DFT results

ωB97M-V//ωB97X-D3(BJ) run on gas-phase protolysis of the Ta–Cp bond in TaCp(CO)4 by HI, giving TaI(CO)4 + CpH (remark: this method missed its lab check on activation energies; DFT didn't confirm the whole path; part of the path wasn't followed, so the barrier may be higher) finished: Δ‡H at 298 K referenced to the separated reactants (singlet reaction path) = 130.0 kJ/mol